Calculated properties

Calculations on N(CH₃)₃* → CH₃N(CH₂)CH₃* + H* on Al/Ni-terminated NiAl(110) with RPBE//rev-vdW-DF2 (remark: not checked against measurements) yield a reaction energy for separately adsorbed reactants and products of 0.74 eV.

With r²SCAN+rVV10, we obtain for the ligand transfer F* + Al(CH3)3 → CH3* + AlF(CH3)2, which hands CH3 to a top Ga atom (originally bonded to 3 F and 2 O; already with 1 CH3 in place of as many F) on fluorinated β-Ga₂O₃(010) with 11.6 F/nm² (surface unit cell of 1.37 nm²) (remark: not checked against measurements; the surface is metastable, as it has a lower form) a reaction energy ΔE = E(separated products) − E(separated reactants) of 0.54 eV and a ΔE (separated reactants → separated products, most stable surface structure found) of 0.35 eV.

Calculations on the reaction C3H8ClSi* + H2 → SiMe3Cl + H* at a full inhibitor layer of chlorotrimethylsilane (bound by SiMe3Cl → SiC3H8Cl* + ½ H2; 1.9 per nm²) on pristine Ru(0001) (1.57 nm² surface unit cell) with rev-vdW-DF2//r²SCAN+rVV10 (remark: r2SCAN+rVV10 missed its lab check on layers' densities and losses; some of the layer's molecules broke further as it was packed; the reference surface relaxed to a lower form; the surface rearranged as it relaxed) yield a net reaction energy with reactants and products at infinite separation of -0.15 eV and a net reaction energy with reactants and products at infinite separation and the surface annealed of -0.49 eV.

Calculations on the reaction O-Zr(C5H5)(NMe2)2* + NH2 → O-Zr(C5H5)(NMe2)(NMeCH2)* + NH3 (hydrogen abstraction by a radical; following O-H* + ZrCp(NMe2)3 → O-Zr(C5H5)(NMe2)2* + HNMe2; the grafted Zr is bonded to one O of the surface) on (101)-oriented alpha-cristobalite SiO₂ with a silanol number of 4.9 OH/nm2 (all single silanols) (1.63 nm² surface cell) with rev-vdW-DF2//r²SCAN+rVV10 (remark: not checked against measurements) yield a reaction energy after byproduct desorption, relative to the separated reactants of -0.96 eV, a reaction energy at the best site found, after byproduct desorption and relative to the separated reactants of -1.02 eV, a ΔE_rxn from separated reactants to products still adsorbed on the surface of -1.61 eV and an energy cost of releasing the product molecule from the surface into the gas phase of 0.65 eV.

Calculations on oxygen transfer from adsorbed MoO₂Cl to the Si-terminated (101̄1) surface of hexagonal MoSi₂ to form adsorbed MoOCl with optB88-vdW//rev-vdW-DF2 (remark: this method puts whole depositions too far uphill) yield a reaction energy for separately adsorbed reactants and products of -0.05 eV.

With RPBE//r²SCAN+rVV10, we obtain for the reaction O-H* + RuCpEt(CO)2 → O-Ru(C5H5)(CO)2* + C2H6 (RuCpEt(CO)2 = dicarbonyl(cyclopentadienyl)(ethyl)ruthenium) on TiN(111), with a full layer of O in the places of the next N, and H on one O in three (0.93 nm² cell) (remark: not checked against measurements; a structure isn't fully relaxed; the gaseous product is hardly bound there) a reaction energy before product desorption, relative to the separated reactants of 1.60 eV.

Calculations on the reaction Ru(tmm)(CO)3 → Ru(tmm)(CO)2* + CO* (Ru(tmm)(CO)3 = tricarbonyl(trimethylenemethane)ruthenium) at a full inhibitor layer of (dimethylamino)trimethylsilane (bound by SiMe3(NMe2) → SiC5H14N* + ½ H2; 2.0 per nm²) on pristine Co(0001) (1.47 nm² surface unit cell) with r²SCAN+rVV10 (remark: not checked against measurements; the inhibitors move aside, over an unknown barrier) yield a reaction energy before product desorption, relative to the separated reactants of -1.85 eV.

With rev-vdW-DF2, we obtain for the reaction CH₃N(C)CH₂C(CH₂)O* + O* → CH₃N(C)CH₂C(CH)O* + OH* on the Ni(111) surface (remark: not checked against measurements) a reaction energy for separately adsorbed reactants and products of 0.25 eV.

With rev-vdW-DF2//r²SCAN+rVV10, we obtain for the reaction PH3 → PH2* + H* on Ge(100)-(2×1), with one H on each dimer atom (1.28 nm² cell) (remark: not checked against measurements) a reaction energy before product desorption, relative to the separated reactants of -0.12 eV.

Calculations on the reaction SiMe3Cl → SiMe3* + Cl* (SiMe3Cl = chlorotrimethylsilane) on bare Cu(111) (0.88 nm² cell) with rev-vdW-DF2//r²SCAN+rVV10 (remark: not checked against measurements) yield a reaction energy before product desorption, relative to the separated reactants of -0.56 eV.

With optB88-vdW//rev-vdW-DF2, we obtain for the reaction SiFI* → SiF* + I* on Si/Ti-terminated C54-TiSi2(131) (axes a < b < c) (remark: not checked against measurements) a reaction energy for separately adsorbed reactants and products of -0.29 eV.

With rev-vdW-DF2, we obtain for loss of one F atom from adsorbed Al(CH₃)₂F to the surface, forming Al(CH₃)₂* and F*, on Al-terminated Al₃Ta(110) (remark: this method puts whole depositions too far uphill) a reaction energy for separately adsorbed reactants and products of 0.64 eV.

With r²SCAN+rVV10, we obtain for the reaction O-[C6H11]* + MoO2Cl2 → O-MoOCl2(O[C6H11])* at a full inhibitor layer of 3-hexyne (bound by hexyne + H* → C6H11*; 2.5 per nm²) on amorphous HfO2 with 6.7 OH per nm² (1.19 nm² cell) (remark: not checked against measurements; one patch of a glass that a learned potential made) a reaction energy before product desorption, relative to the separated reactants of -1.24 eV.

With optB88-vdW//rev-vdW-DF2, we obtain for the decomposition AlF₂* → AlF* + F* over Al-terminated γ-TiAl(110) (remark: this method puts whole depositions too far uphill) a reaction energy for separately adsorbed reactants and products of 0.43 eV.

Calculations on the reaction Rh(MeCp)(chd)* → Rh(cyclo[C(CH2)CHCHCHCH])(chd)* + H* on Rh(211) (chd: 1,3-cyclohexadiene) with RPBE//rev-vdW-DF2 (remark: this method puts whole depositions too far uphill; a bond is so stretched that an adsorbate may be little more than its pieces) yield a reaction energy for separately adsorbed reactants and products of -1.53 eV.

With RPBE//rev-vdW-DF2, we obtain for the reaction CH3N(CH2)CH3* → CH3N(CH2)CH2* + H* on Al/Rh-terminated RhAl(110) (remark: not checked against measurements) a reaction energy for separately adsorbed reactants and products of 0.12 eV.